Computed values

## amorphous SiO2 with a surface OH concentration of 4.1 × 10¹⁴ cm⁻², etch step (*O)3SiF + CF2(g) → (*O)2SiF-CF2-*O (CF2 inserting into the Si-O back bond), before the step the site Si has bonds of 1.58 (to F) and 1.60, 1.61 and 1.63 Å (to O), of which the 1.60 Å one breaks, 1.45 nm² slab cell
transition-state theory on r2SCAN+rVV10 results
remark: this method missed its lab check on barriers; one patch of a glass that a learned potential made; one site of one small amorphous model; the reference surface relaxed to a lower form; the surface is metastable, as it has a lower form
log10 reaction rate (s⁻¹ per free site, from gas, 1 Torr, 25 °C): -6.2
log10 reaction rate (s⁻¹ per free site, from gas, 1 Torr, 250 °C): -3.3
log10 reaction rate (s⁻¹ per free site, from gas, 1 Torr, 600 °C): -1.6
log10 of the rate constant in s⁻¹ for reaction from the adsorbed state at 25 °C: 1.3
log10 of the rate constant in s⁻¹ for reaction from the adsorbed state at 250 °C: 5.4